First-principles data

Compound & Symmetry & Functional & Result \\
\hline
FeNi$_4$Ga intermetallic & C2/m & r²SCAN & elastic constant (C44) 113 GPa; elastic constant (C55) 76.1 GPa; elastic constant (C66) 68.1 GPa; elastic constant (C15) -29.3 GPa; elastic constant (C25) -24.7 GPa; elastic constant (C35) 46.2 GPa \\
P$_2$Se$_2$O$_9$ & Cc & r²SCAN & elastic constant (C46) 4.9 GPa \\
C$_9$H$_{13}$NOS$_2$ & P2$_1$/m & r2SCAN+rVV10 & elastic constant (C44) 3.4 GPa; elastic constant (C55) 6.3 GPa; elastic constant (C66) 4.8 GPa; elastic constant (C15) -1.8 GPa; elastic constant (C25) -0.1 GPa; elastic constant (C35) 0.9 GPa \\
KLuP2O7 & P21/c & r²SCAN & elastic constant (C11) 49.1 GPa; elastic constant (C12) 21.6 GPa; elastic constant (C13) 17.7 GPa; elastic constant (C22) 94.3 GPa; elastic constant (C23) 14.9 GPa; elastic constant (C33) 102 GPa \\
C2H6N4O & P21/c & r2SCAN+rVV10 & elastic constant (C11) 17.3 GPa; elastic constant (C12) 11.3 GPa; elastic constant (C13) 18.0 GPa; elastic constant (C22) 42.9 GPa; elastic constant (C23) 24.8 GPa; elastic constant (C33) 45.6 GPa \\
calcium nickel rhodium arsenide (CaNiRhAs$_2$) & P4/nmm & r²SCAN & elastic constant (C11) 158 GPa; elastic constant (C12) 96.3 GPa; elastic constant (C13) 98.8 GPa; elastic constant (C33) 190 GPa; elastic constant (C44) 52.2 GPa; elastic constant (C66) 52.5 GPa \\
Y2Au4Ga3Al & P-4m2 & r²SCAN & elastic constant (C11) 152 GPa; elastic constant (C12) 76.1 GPa; elastic constant (C13) 102 GPa; elastic constant (C33) 149 GPa; elastic constant (C44) 38.0 GPa; elastic constant (C66) 29.2 GPa \\
Zr$_9$Co$_7$In$_{14}$ intermetallic & Fm$\bar{3}$m & r²SCAN & elastic constant (C11) 185 GPa; elastic constant (C12) 67.7 GPa; elastic constant (C44) 52.9 GPa \\
AsTeSe & C2/m & r2SCAN+rVV10 & elastic constant (C44) 15.6 GPa; elastic constant (C55) 14.8 GPa; elastic constant (C66) 6.2 GPa; elastic constant (C15) 11.4 GPa; elastic constant (C25) 1.8 GPa; elastic constant (C35) 9.9 GPa \\
NbSb$_3$(PO$_4$)$_6$ & R3 & r²SCAN & elastic constant (C15) -6.6 GPa \\
Y6ScAl2 & C2/m & r²SCAN & elastic constant (C11) 80.6 GPa; elastic constant (C12) 33.4 GPa; elastic constant (C13) 29.3 GPa; elastic constant (C22) 85.9 GPa; elastic constant (C23) 35.4 GPa; elastic constant (C33) 81.8 GPa \\
C$_{22}$H$_{14}$N$_4$O$_4$ & P$\bar{1}$ & r2SCAN+rVV10 & elastic constant (C44) 8.9 GPa; elastic constant (C55) 5.5 GPa; elastic constant (C66) 24.7 GPa; elastic constant (C14) 1.1 GPa; elastic constant (C15) -0.6 GPa; elastic constant (C16) -14.0 GPa \\
silver copper selenide (AgCuSe$_2$) & C2/m & r²SCAN & elastic constant (C44) 12.0 GPa; elastic constant (C55) 16.8 GPa; elastic constant (C66) 2.9 GPa; elastic constant (C15) -6.0 GPa; elastic constant (C25) 6.3 GPa; elastic constant (C35) 2.4 GPa \\
Ca2BiNbO6 & Cmc21 & r²SCAN & elastic constant (C11) 136 GPa; elastic constant (C12) 21.7 GPa; elastic constant (C13) 46.1 GPa; elastic constant (C22) 76.4 GPa; elastic constant (C23) 34.7 GPa; elastic constant (C33) 180 GPa \\
lanthanum thulium sulfide (LaTm$_3$S$_6$) & P2$_1$/m & r²SCAN & elastic constant (C11) 131 GPa; elastic constant (C12) 40.2 GPa; elastic constant (C13) 56.8 GPa; elastic constant (C22) 139 GPa; elastic constant (C23) 55.3 GPa; elastic constant (C33) 142 GPa \\
barium magnesium gallium phosphide (Ba$_2$MgGa$_2$P$_4$) & C2/m & r²SCAN & elastic constant (C44) 24.7 GPa; elastic constant (C55) 30.3 GPa; elastic constant (C66) 27.2 GPa; elastic constant (C15) -1.5 GPa; elastic constant (C25) 1.5 GPa; elastic constant (C35) 5.0 GPa \\
MgMn$_2$Pd$_9$ intermetallic & P4/mmm & r²SCAN & elastic constant (C11) 191 GPa; elastic constant (C12) 138 GPa; elastic constant (C13) 135 GPa; elastic constant (C33) 190 GPa; elastic constant (C44) 77.4 GPa; elastic constant (C66) 77.8 GPa \\
RuNiBi$_{2}$O$_{8}$ & Cmmm & r2SCAN+U & elastic constant (C44) 86.9 GPa; elastic constant (C55) 73.3 GPa; elastic constant (C66) 34.5 GPa \\
platinum germanide (Pt$_3$Ge) & C2/m & r²SCAN & elastic constant (C46) 8.8 GPa \\
calcium manganese telluride (Ca$_2$MnTe$_3$) & Cmcm & r2SCAN+rVV10 & elastic constant (C11) 75.0 GPa; elastic constant (C12) 25.6 GPa; elastic constant (C13) 15.1 GPa; elastic constant (C22) 59.0 GPa; elastic constant (C23) 17.0 GPa; elastic constant (C33) 43.0 GPa \\
CsSbBrF$_3$ & P$\bar{1}$ & r²SCAN & elastic constant (C24) 0.3 GPa; elastic constant (C25) -0.5 GPa; elastic constant (C26) 0.3 GPa; elastic constant (C34) -1.8 GPa; elastic constant (C35) -0.8 GPa; elastic constant (C36) -1.0 GPa \\
La$_3$Zn$_2$Al$_9$ intermetallic & Immm & r²SCAN & elastic constant (C44) 61.2 GPa; elastic constant (C55) 60.3 GPa; elastic constant (C66) 67.9 GPa \\
Ba$_8$ZnSn$_2$ intermetallic & C2/m & r²SCAN & elastic constant (C11) 26.7 GPa; elastic constant (C12) 11.3 GPa; elastic constant (C13) 8.3 GPa; elastic constant (C22) 30.7 GPa; elastic constant (C23) 10.8 GPa; elastic constant (C33) 21.7 GPa \\
potassium europium sulfide (KEuS$_2$) & R$\bar{3}$m & r2SCAN+rVV10 & elastic constant (C11) 82.9 GPa; elastic constant (C12) 22.4 GPa; elastic constant (C13) 26.3 GPa; elastic constant (C33) 62.8 GPa; elastic constant (C44) 26.4 GPa; elastic constant (C14) 9.9 GPa \\
BaCuIrO6 & C2 & r²SCAN & elastic constant (C11) 142 GPa; elastic constant (C12) 70.1 GPa; elastic constant (C13) 55.9 GPa; elastic constant (C22) 155 GPa; elastic constant (C23) 50.3 GPa; elastic constant (C33) 98.0 GPa \\
C$_8$H$_{18}$Cu$_2$I$_2$N$_2$ & P2$_1$/c & r2SCAN+rVV10 & elastic constant (C46) 1.4 GPa \\
Ti2Fe2Rh2GaAl & P-4m2 & r²SCAN & elastic constant (C11) 387 GPa; elastic constant (C12) 124 GPa; elastic constant (C13) 132 GPa; elastic constant (C33) 380 GPa; elastic constant (C44) 132 GPa; elastic constant (C66) 124 GPa \\
AuSbF$_6$ & Fm$\bar{3}$m & r²SCAN & elastic constant (C11) 36.8 GPa; elastic constant (C12) 29.7 GPa; elastic constant (C44) -0.4 GPa \\
Ti$_2$Nb$_3$Pd intermetallic & P$\bar{1}$ & r²SCAN & elastic constant (C11) 214 GPa; elastic constant (C12) 113 GPa; elastic constant (C13) 125 GPa; elastic constant (C22) 211 GPa; elastic constant (C23) 123 GPa; elastic constant (C33) 216 GPa \\
lead iron fluoride (Pb$_8$Fe$_3$F$_{24}$) & P$\bar{1}$ & r2SCAN+U & elastic constant (C45) -0.8 GPa; elastic constant (C46) -1.4 GPa; elastic constant (C56) 1.1 GPa \\
C$_5$H$_{10}$ & P2$_1$/c & r2SCAN+rVV10 & elastic constant (C44) 5.8 GPa; elastic constant (C55) 7.1 GPa; elastic constant (C66) 7.9 GPa; elastic constant (C15) 0.6 GPa; elastic constant (C25) -1.1 GPa; elastic constant (C35) -0.8 GPa \\
AgSc(CO$_3$)$_2$ & C2/c & r²SCAN & elastic constant (C44) 0.6 GPa; elastic constant (C55) 55.1 GPa; elastic constant (C66) 69.8 GPa; elastic constant (C15) 11.2 GPa; elastic constant (C25) 0.4 GPa; elastic constant (C35) 44.9 GPa \\